r2SCAN on r2SCAN+rVV10 geometries predicts that a Si atom (in C3H9Si; bonded to 3 C, and to Si of the surface) of the adsorbed product of the step Si-H* + SiMe3(NMe2) → Si-SiMe3* + HNMe2 on Si(111), with one H on each top Si atom (coverage 0.87 per nm²) (remark: the product may have lower forms) has a Bader charge of Si (ground state) of 2.27 e, a Bader charge of Si (with the core hole, counting its charge) of 1.03 e and an adsorbate's gain of Bader electrons with the core hole (which overstates the charge transfer) of 0.93. r2SCAN on r2SCAN+rVV10 geometries predicts that a Si atom (bonded to 2 O and 2 C) of gaseous dimethoxydimethylsilane (SiMe2(OMe)2) (isolated molecule) has a Bader charge of Si (ground state) of 3.00 e and a Bader charge of Si (with the core hole, counting its charge) of 2.62 e. r2SCAN on r2SCAN+rVV10 geometries predicts that a Si atom (bonded to 3 H and N) of intact adsorbed SiH3(NiPr2) on clean (110) surface of RuAl (coverage 1.00 per nm²) (remark: at best metastable, as a reacted form is lower) has a Bader charge of Si (ground state) of 2.73 e. r2SCAN on r2SCAN+rVV10 geometries predicts that a Si atom (in SiH2; bonded to 2 H, and to 2 Si and Ti of the surface) of reacted SiH2I2 (split into SiH2 (on Si and Ti) and 2 × I (on Ti)) on bare C54-TiSi2(001) (coverage 0.64 per nm²) (remark: the thin slab distorts; the surface is metastable, as it has a lower form; other products may be lower) has a Bader charge of Si (ground state) of 0.80 e, a Bader charge of Si (with the core hole, counting its charge) of -0.36 e and an adsorbate's gain of Bader electrons with the core hole (which overstates the charge transfer) of 1.56.